First-principles data

Formula	System	Functional	Remark	Thermochemical onset at 0 K [eV]
gas-phase ion-pair formation e⁻ + TeMe(SMe) → TeMe⁻ + SMe⁺ (rearranged) + e⁻	-	r2SCAN-D4//ωB97X-D3(BJ)	not checked against measurements	8.46
the gas-phase dissociative ionization e⁻ + SnCl(NMe2) → SnCl + NMe2⁺ (rearranged) + 2 e⁻	-	ωB97M-V//ωB97X-D3(BJ)	not checked against measurements	8.48
gas-phase ion-pair formation e⁻ + Cu(hfac)2 → Cu(hfac)⁺ + hfac⁻ + e⁻	hfac: hexafluoroacetylacetonato	ωB97M-V//ωB97X-D3(BJ)	not checked against measurements	8.06
the gas-phase ion-pair formation e⁻ + NiH(dmamp) → Ni(dmamp)⁺ + H⁻ + e⁻	dmamp: 1-dimethylamino-2-methyl-2-propoxo	ωB97M-V//ωB97X-D3(BJ)	not checked against measurements	8.43
gas-phase dissociative electron attachment e⁻ + GaMe3(NCMe) → GaMe2(NCMe) + CH3⁻	NCMe: acetonitrile	CCSD(T)//ωB97X-D3(BJ)	not checked against measurements	3.29
gas-phase ion-pair formation e⁻ + Pt(MeCp)HMe2 → Pt(MeCp)HMe⁺ + CH3⁻ + e⁻	-	ωB97M-V//ωB97X-D3(BJ)	not checked against measurements	9.17
gas-phase PH3⁺ formation via e⁻ + Fe(CO)3(PH3) → Fe(CO)3 + PH3⁺ + 2e⁻	-	CCSD(T)//ωB97X-D3(BJ)	not checked against measurements; some of this molecule's thresholds have a large triples correction; a ground state's spin is unsure; spin-contaminated	11.19
gas-phase dissociative electron attachment e⁻ + Ni(CO)2(NCMe) → Ni(CO)(NCMe)⁻ (rearranged) + CO	NCMe: acetonitrile	CCSD(T)//ωB97X-D3(BJ)	not checked against measurements; some of this molecule's thresholds have a large triples correction; spin-contaminated	0.91
formation of Cl⁻ and neutral TiCl3(py) by DEA to TiCl4(py) in the gas phase	py: pyridine	ωB97M-V//ωB97X-D3(BJ)	not checked against measurements	-0.78
the gas-phase ion-pair formation e⁻ + Cr(CO)4(OH2) → Cr(CO)4⁻ + H2O⁺ + e⁻	-	PBE0-D3(BJ)//ωB97X-D3(BJ)	not checked against measurements	11.61
the gas-phase dissociative electron attachment e⁻ + Co(MeCp)H → Co(MeCp) + H⁻	-	CCSD(T)//ωB97X-D3(BJ)	not checked against measurements	2.27
gas-phase dissociative ionization e⁻ + Hf(OMe)3(OSiMe3) → Hf(OMe)2(OSiMe3)⁺ (rearranged) + OCH3 + 2 e⁻	-	B2GP-PLYP-D3(BJ)//ωB97X-D3(BJ)	not checked against measurements	10.74